crystal  symmetry  case  method  remark  result
WMoSe4  Pmmn  neutral Se-on-Mo antisite, 24-atom cell  r2SCAN+D3(BJ)  doubtful: the moment doesn't fit the electron count, so bands are partly filled on this k-mesh  net spin moment of the cell 0.625 μB; largest spin moment on one atom 0.373 μB
Mn-Fe compound MnFe2  No. 69  -  MEAM (force field)  without LO-TO splitting  highest zone-center phonon frequency 247 cm⁻¹
S2SeZn3  No. 44  -  DFT (r2SCAN)  -  volume 20.6 Å³ per atom
BiITe  -  freestanding sheet, biaxial strain ε∥ = +0.75%  PBE+D3(BJ)  -  computed widest gap near the Fermi level 1.461 eV; computed gap between filled and empty levels 1.461 eV
delta-Al3Pd2  -  neutral boron in an interstitial position, simulation box of 30 atoms  DFT-PBE  -  density of states within about 0.4 eV of the Fermi level 0.266 states/eV per atom
BP  No. 194  freestanding sheet, 3-layer stack  rVV10  -  electron affinity 4.91 eV
Ni-Zn-Ga compound Ni2ZnGa  -  (110)-oriented film, around 8 Å in thickness  DFT-PBEsol  -  density of states within about 0.2 eV of the Fermi level 0.538 states/eV per atom
Na2Te  Fm-3m  (111) surface, 12.3 Å film  MACE-MPA-0 (machine-learned potential)  -  surface energy 0.21 J/m²